DFT results

Within r²SCAN+D4, orthorhombic BiAuNaRb (Ama2) (remark: without LO-TO splitting) is found to have a top zone-centre optical mode of 153 cm^-1.
Within DFT-PBEsol, cubic Ni7Rh (Fm-3m) (remark: without LO-TO splitting) is found to have a top zone-centre optical mode of 314 cm^-1.
Within DFT-r2SCAN, orthorhombic Ti2P2TeSe (Imm2) (keeping the Zr2P2TeSe lattice) (remark: without LO-TO splitting) is found to have a top zone-centre optical mode of 435 cm^-1.
TiNb2TaC3 (R3m) was studied in DFT-PBEsol (remark: without LO-TO splitting), where its top zone-centre optical mode equals 687 cm^-1.
Within DFT-PBEsol, monoclinic Ba2SiF8 (C2/m) (remark: without LO-TO splitting) is found to have a top zone-centre optical mode of 776 cm^-1.
tetragonal FeYSi (P4/nmm) was studied in SevenNet-l3i5 (machine-learned potential) (remark: without LO-TO splitting), where its top zone-centre optical mode equals 354 cm^-1.
monoclinic GaLiSTe (Cc) was studied in DFT-r2SCAN (remark: without LO-TO splitting), where its top zone-centre optical mode equals 367 cm^-1.
Within HSE06+D3, orthorhombic SiSSe (Ima2) (at p = 8 GPa) (remark: without LO-TO splitting) is found to have a top zone-centre optical mode of 623 cm^-1.
Within DFT-PBEsol, tetragonal SnGaZn2Ba (I4mm) (remark: without LO-TO splitting) is found to have a top zone-centre optical mode of 170 cm^-1.
CuPt-type AgPt was studied in DFT-r2SCAN (remark: without LO-TO splitting), where its top zone-centre optical mode equals 183 cm^-1.
Within SevenNet-l3i5 (machine-learned potential), tetragonal CaSr2BN3 (P4/mmm) (remark: without LO-TO splitting) is found to have a top zone-centre optical mode of 1686 cm^-1.
Within DFT-r2SCAN, rhombohedral GaIn4As4Sb (R3m) (keeping the In4GaP4Sb lattice) (remark: without LO-TO splitting) is found to have a top zone-centre optical mode of 269 cm^-1.